Compound	Space group	Functional	Remark	Formation energy [eV per atom]
bismuth niobium bromide BiNbBr₈	C2/m	LDA	doubtful: it includes the strain energy of another functional's geometry	-1.04
ZrSi₅N₈	R-3m	LDA	doubtful: it includes the strain energy of another functional's geometry	-1.23
titanium tin selenide TiSnSe₄	P3m1	LDA	-	-0.70
InBNP	P3m1	SCAN	-	-0.25
Pt₂NiPdGe₂Si₂	Pm	r2SCAN	doubtful: it includes the strain energy of another functional's geometry	-0.48
monoclinic WP₂	-	SevenNet-0 (machine-learned potential)	-	-0.46
AlYLu2O6	R32	SevenNet-l3i5+D3(BJ) (machine-learned potential)	-	-3.31
Ag-Cu-In compound AgCuIn₄	I422	MACE-MPA-0 (machine-learned potential)	-	0.00
lutetium gallium aluminum oxide Lu₂GaAlO₆	R3	SevenNet-0+D3(BJ) (machine-learned potential)	-	-3.06
Ge3S4Se2	P-3m1	PET-OMat-S (machine-learned potential)	doubtful: it includes the strain energy of another functional's geometry	-0.14
Hf9V4Si	P63/mmc	PBE	-	-0.10
TiSiC₂	P3m1	r2SCAN	doubtful: it includes the strain energy of another functional's geometry	-0.29